At the r2SCAN + T-matrix and Boltzmann transport level, interstitial N in wurtzite ZnO in P63mc (charge +1, 2 unpaired electrons, no free-carrier scattering, averaged over directions) (remark: this method missed its lab check on dopants that give free carriers; the defect's scattering is probably a little low; leaves out scattering by the defect's spin or reorientation; rough, as an atom is too loosely held to be harmonic) shows a threshold defect concentration (lowering the lattice thermal conductivity at 300 K by 10%) of 2.6e+19 cm⁻³ and a threshold defect concentration (lowering the lattice thermal conductivity at 300 K by 50%) of 4.2e+20 cm⁻³.
According to r2SCAN + T-matrix and Boltzmann transport, a substitutional Ca atom (Ca_C) in carbon in Fd-3m, #227 (defect charge +2, spin moment 2 μB, phonon-electron scattering not included) (remark: this method missed its lab check on dopants that give free carriers; leaves out scattering by the defect's spin or reorientation; may not be converged in the phonon mesh; rough, as its spin state depends on the k-points) has a threshold defect concentration (lowering the lattice thermal conductivity at 300 K by 10%) of 1.3e+18 cm⁻³ and a threshold defect concentration (lowering the lattice thermal conductivity at 300 K by 50%) of 1.8e+19 cm⁻³.
According to r2SCAN + T-matrix and Boltzmann transport, interstitial Mg in α-Ga2O3 in R-3c (charge +2, no free-carrier scattering, averaged over directions) (remark: this method missed its lab check on dopants that give free carriers; the defect's scattering is probably a little low) has a threshold defect concentration (lowering the lattice thermal conductivity at 300 K by 10%) of 4.7e+19 cm⁻³ and a threshold defect concentration (lowering the lattice thermal conductivity at 300 K by 50%) of 8.4e+20 cm⁻³.
At the PBEsol (partly with r2SCAN force constants) + T-matrix and Boltzmann transport level, F in an interstitial position (Fᵢ) in monoclinic hafnia in P2₁/c, #14 (charge state -1, free-carrier scattering neglected, directionally averaged) (remark: the same calculation in r2SCAN missed its lab check on dopants that give free carriers; the defect's scattering is probably a little low; the host's anharmonic force constants fit less well than usual) shows a threshold defect concentration (lowering the lattice thermal conductivity at 300 K by 10%) of 4.2e+19 cm⁻³ and a threshold defect concentration (lowering the lattice thermal conductivity at 300 K by 50%) of 6.6e+20 cm⁻³.